Crystal & Symmetry & System & Theory & Remark & Result \\
\hline
LuLaO3 & R-3 & p-type transport & r2SCAN + SOC & - & Seebeck coefficient at 900 K (doping 1e+18 per cm³) 817 μV/K; Seebeck coefficient at 900 K (doping 1e+19 per cm³) 619 μV/K; Seebeck coefficient at 900 K (doping 1e+20 per cm³) 420 μV/K; Seebeck coefficient at 900 K (doping 1e+21 per cm³) 221 μV/K \\
Sr(OH)Br & C2/m & - & r²SCAN & - & static dielectric constant 6.6 \\
GaPtTi & P63/mmc & - & r²SCAN & - & rms displacement at 298 K (Ti, c) 0.087 Å; rms displacement at 298 K (Ti, perpendicular to c) 0.077 Å; rms displacement at 298 K (Pt, c) 0.089 Å; rms displacement at 298 K (Pt, perpendicular to c) 0.068 Å; rms displacement at 298 K (Ga, c) 0.103 Å; rms displacement at 298 K (Ga, perpendicular to c) 0.070 Å \\
Re2O13S2 & Pba2 & - & r2SCAN+rVV10 and r2SCAN & - & largest longitudinal e 0.22 C/m²; largest longitudinal d 10.6 pC/N; largest shear d 9.9 pC/N; size of hydrostatic d 6.9 pC/N; largest longitudinal g 303 mV m/N; largest thickness coupling k2 5.6 % \\
SnAgPr & P63mc & electron carriers & r2SCAN + SOC & The undoped crystal's own electrons and holes change the coefficient by 10 μV/K or more up to 10²¹ per cm³ at 300 K, up to 10²¹ at 600 K and up to 10²¹ at 900 K, and the second set's often at heavier doping and lower temperature too. Those values hang on the overlap, and on giving electrons and holes the same relaxation time. r2SCAN can close a real gap. In the DFT code and without spin-orbit coupling, HSE06 gives these bands no gap & Seebeck coefficient at 900 K (doping 1e+18 per cm³) -31 μV/K; Seebeck coefficient at 900 K (doping 1e+19 per cm³) -32 μV/K; Seebeck coefficient at 900 K (doping 1e+20 per cm³) -36 μV/K; Seebeck coefficient at 900 K (doping 1e+21 per cm³) -50 μV/K \\
Al3Ru2 & I4/mmm & - & r²SCAN & - & superconducting temperature at other mu star (0.10) 0.00 K; superconducting temperature at other mu star (0.16) 0.00 K \\
4H-ZnS & - & electron carriers & r2SCAN + SOC & - & highest power factor over relaxation time (300 K) 1.8 ×10¹⁰ W/(m K² s); highest power factor over relaxation time (600 K) 4.9 ×10¹⁰ W/(m K² s); highest power factor over relaxation time (900 K) 8.9 ×10¹⁰ W/(m K² s) \\
NaYP2O7 & P21 & - & r²SCAN & signs depend on the cell's orientation & Pockels coefficient (r22) 1.60 pm/V; Pockels coefficient (r32) -1.42 pm/V; Pockels coefficient (r12) -0.93 pm/V; Pockels coefficient (r61) -0.82 pm/V; Pockels coefficient (r43) -0.79 pm/V; Pockels coefficient (r41) -0.10 pm/V \\